Computed values

Mn1 Si1 Sm1 in P4/nmm
functional: r²SCAN
G: 59.7 GPa
E-modulus: 144 GPa
Poisson ratio (ν): 0.20
theoretical density: 6.38 g/cm³
bulk modulus under hydrostatic loading: 81.2 GPa
A^U: 0.12

Mg3Pd2Sn in P4/mmm
functional: r²SCAN
G: 19.9 GPa
E-modulus: 54.7 GPa
Poisson ratio (ν): 0.37
theoretical density: 6.13 g/cm³
bulk modulus under hydrostatic loading: 71.9 GPa
A^U: 0.50